r2SCAN+rVV10 predicts that As3 Ca3 Sr2 (space group P6_3/mcm) has a density of 3.77 g/cm³, an energy above competing phases of 18 meV/atom, a cohesive energy of 3.76 eV/atom and a states at Fermi level of 0.09 per eV per atom.
HSE06 predicts that Na2AuB5O9 (space group P212121) has a theoretical band gap of 4.8 eV.